Within ωB97M-V/SMD//B3LYP-D4, transition state 2 of the GaCl2(H2O)-AsH2 + OH⁻ reaction in aqueous solution (Ga–As scission, cluster model of GaAs) (3 further explicit waters, etchant at 1 mol/L, hydrolysis; at this point: H transfer) is found to have an intrinsic atomic orbital charge on the central Ga of 1.06 e and an intrinsic atomic orbital charge on the leaving As of -0.49 e.